[BEEF-vdW] Hf2RePt in P4/mmm: volume = 18.0 Å³ per atom
[PBEsol] monoclinic SrNiCuAu in Pm, (100)-plane biaxial strain: +0.5%: volume = 20.5 Å³ per atom
[PBEsol] tetragonal magnesium indium selenide in P-42m: volume = 27.8 Å³ per atom
[PBEsol] tetragonal Ni12In2AlGa in I4/mmm: volume = 11.7 Å³ per atom